Computed values

wurtzite GaN (#186), substitutional Sc impurity at the Ga site adjacent to a substitutional P impurity at the N site, net spin 1 μB at charge +1 and 0 μB at charge 0 | DD-r²SCAN (remark: the pair isn't bound at some charges) | ΔQ (+1/0) 1.61 amu^½ Å | maximum displacement of any atom between the q = +1 and q = 0 geometries 0.10 Å
wurtzite AlN (#186), N vacancy adjacent to a substitutional Si impurity at the Al site, net spin 0 μB at charge 0 and 1 μB at charge -1 | DD-r²SCAN | ΔQ (0/-1) 1.57 amu^½ Å | maximum displacement of any atom between the q = 0 and q = -1 geometries 0.18 Å
diamond cubic Si (#227), native Si interstitial adjacent to As on a lattice site, net spin 0 μB at charge +3 and 1 μB at charge +2 | HSE06 (remark: one charge is never the lowest (negative U); the pair isn't bound at some charges) | ΔQ (+3/+2) 2.64 amu^½ Å | maximum displacement of any atom between the q = +3 and q = +2 geometries 0.44 Å
bixbyite In₂O₃, O vacancy adjacent to a substitutional Mg impurity at the In site, on the In site with 6 O neighbours at a mean 2.19 Å, net spin 1 μB at charge +2 and 0 μB at charge +1, in a metastable form at charge +1 | DD-r²SCAN | ΔQ (+2/+1) 3.08 amu^½ Å | maximum displacement of any atom between the q = +2 and q = +1 geometries 0.30 Å
monoclinic Ga₂O₃, substitutional Se impurity at the O site, on the O site with 4 Ga neighbours at a mean 2.01 Å, net spin 1 μB at charge +5 and 0 μB at charge +4 | HISS (remark: it has rearranged away from the named sites; one charge is never the lowest (negative U); an unsure charge correction) | ΔQ (+5/+4) 3.07 amu^½ Å | maximum displacement of any atom between the q = +5 and q = +4 geometries 0.20 Å
zincblende GaP, H at an interstitial site, net spin 1 μB at charge 0 and 0 μB at charge -1, in a metastable form at charge -1 | DD-r²SCAN (remark: one charge is never the lowest (negative U)) | ΔQ (0/-1) 2.44 amu^½ Å | maximum displacement of any atom between the q = 0 and q = -1 geometries 0.24 Å
HfZrO₄ (#7), substitutional S impurity at the O site, on the O site with 2 Hf + 1 Zr neighbours at a mean 2.11 Å, net spin 1 μB at charge +3 and 0 μB at charge +2, in a metastable form at charge +2 | HSE06 (remark: one charge is never the lowest (negative U)) | ΔQ (+3/+2) 3.20 amu^½ Å | maximum displacement of any atom between the q = +3 and q = +2 geometries 0.28 Å
4H-SiC (P63mc), S on C's site next to interstitial C, on the hexagonal site of C, net spin 0 μB at charge +2 and 1 μB at charge +1 | HSE06 (remark: it has rearranged away from the named sites; the pair isn't bound at some charges) | ΔQ (+2/+1) 3.50 amu^½ Å | maximum displacement of any atom between the q = +2 and q = +1 geometries 0.42 Å
H interstitial near the Si(001) interface with Al₂O₃, 0.8 Å into the amorphous Al2O3 from interface 2, the lower (001) face of Si against Al2O3, bonded to 1 O at charge +1, bonded to 1 Si at charge -1 | HSE06 (remark: one site in one model; one charge is only metastable; the defect moves or rebonds away from this site; its depth differs with its charge; this method missed its lab check; includes rebonding) | ΔQ (0/-1) 11.3 amu^½ Å
InGaZnO₄ (#10), Zn on the Ga site adjacent to Ga on the Zn site, with its cations ordered, net spin 1 μB at charge +1 and 0 μB at charge 0, in a metastable form at charge +1 | HSE06 | ΔQ (+1/0) 2.81 amu^½ Å | maximum displacement of any atom between the q = +1 and q = 0 geometries 0.15 Å
zincblende SiGe (#216), substitutional Zn impurity at the Si site, an ordered alloy, net spin 2 μB at charge 0 and 1 μB at charge -1 | r2SCAN (remark: the spin is unsure; depends on the cell's size) | ΔQ (0/-1) 0.69 amu^½ Å | maximum displacement of any atom between the q = 0 and q = -1 geometries 0.02 Å
monoclinic ZrO₂ (#14), substitutional Mn impurity at the Zr site, net spin 4 μB at charge -1 and 5 μB at charge -2 | DD-r²SCAN | ΔQ (-1/-2) 2.79 amu^½ Å | maximum displacement of any atom between the q = -1 and q = -2 geometries 0.25 Å
α-quartz SiO₂, Cu at an interstitial site adjacent to a substitutional C impurity at the O site, net spin 2 μB at charge +1 and 1 μB at charge 0 | r2SCAN (remark: the spin is unsure) | ΔQ (+1/0) 8.25 amu^½ Å | maximum displacement of any atom between the q = +1 and q = 0 geometries 0.96 Å
alpha-Al2O3 (R-3c), C on Al's site next to a vacancy of O, net spin 0 μB at charge +1 and 1 μB at charge 0, in a metastable form at charge 0 | HISS (remark: one charge is never the lowest (negative U)) | ΔQ (+1/0) 1.47 amu^½ Å | maximum displacement of any atom between the q = +1 and q = 0 geometries 0.16 Å
ZrSiO₄ (#141), Si vacancy, net spin 1 μB at charge -1 and 0 μB at charge -2, in a metastable form at charge -1 | r2SCAN (remark: one charge is never the lowest (negative U)) | ΔQ (-1/-2) 3.92 amu^½ Å | maximum displacement of any atom between the q = -1 and q = -2 geometries 0.32 Å
cubic Y2O3 (Ia-3), Mn on Y's site, on the Y site with 6 O neighbours at a mean 2.28 Å, net spin 4 μB at charge 0 and 5 μB at charge -1 | HISS | ΔQ (0/-1) 3.14 amu^½ Å | maximum displacement of any atom between the q = 0 and q = -1 geometries 0.30 Å
rutile TiO₂ (#136), substitutional Rh impurity at the Ti site, net spin 1 μB at charge 0 and 0 μB at charge -1 | HSE06 (remark: depends on the cell's size) | ΔQ (0/-1) 1.81 amu^½ Å | maximum displacement of any atom between the q = 0 and q = -1 geometries 0.08 Å
hexagonal La₂O₃, substitutional Cr impurity at the La site, net spin 0 μB at charge +3 and 1 μB at charge +2 | HISS | ΔQ (+3/+2) 3.13 amu^½ Å | maximum displacement of any atom between the q = +3 and q = +2 geometries 0.24 Å
oxygen interstitial near the heterointerface of an amorphous Al₂O₃ film on amorphous In₃GaZn₂O₈, 1.4 Å into the amorphous Al2O3 from interface 2, bonded to 1 Al + 2 O at charge +2, bonded to 3 Al + 1 In at charge -2 | HSE06 (remark: one site in one model; includes a wider rearrangement of the stack; this method missed its lab check; includes rebonding) | ΔQ (0/-2) 12.9 amu^½ Å
cubic Sc2O3 (Ia-3), Mg on Sc's site, on the Sc site with 6 O neighbours at a mean 2.12 Å, net spin 1 μB at charge 0 and 0 μB at charge -1, in a metastable form at charge -1 | r2SCAN (remark: the same atoms are lower as another defect) | ΔQ (0/-1) 1.55 amu^½ Å | maximum displacement of any atom between the q = 0 and q = -1 geometries 0.14 Å
beta-Si₃N₄, N vacancy adjacent to a substitutional P impurity at the Si site, on the N site with 3 Si neighbours at a mean 1.74 Å, net spin 0 μB at charge +2 and 1 μB at charge +1 | r2SCAN (remark: one charge is never the lowest (negative U)) | ΔQ (+2/+1) 5.85 amu^½ Å | maximum displacement of any atom between the q = +2 and q = +1 geometries 0.95 Å
monoclinic HfO2 (P21/c), Si on Hf's site next to Si on Hf's site, net spin 1 μB at charge +1 and 0 μB at charge 0 | DD-r²SCAN | ΔQ (+1/0) 3.64 amu^½ Å | maximum displacement of any atom between the q = +1 and q = 0 geometries 0.25 Å
diamond-cubic Ge (Fd-3m), vacancy of Ge next to interstitial Li, net spin 1 μB at charge -2 and 0 μB at charge -3 | HSE06 | ΔQ (-2/-3) 3.41 amu^½ Å | maximum displacement of any atom between the q = -2 and q = -3 geometries 0.31 Å
a Ge vacancy near the interface of SiO2 on Si0.5Ge0.5(001) strained to Si, 2.0 Å into the Si0.5Ge0.5 from interface 2, at a site bonded to 1 Ge + 3 Si | HSE06 (remark: one site in one model; one charge is only metastable; the defect moves or rebonds away from this site; includes a wider rearrangement of the stack; not converged with the cell's size; this method missed its lab check; includes rebonding) | ΔQ (+2/0) 34.1 amu^½ Å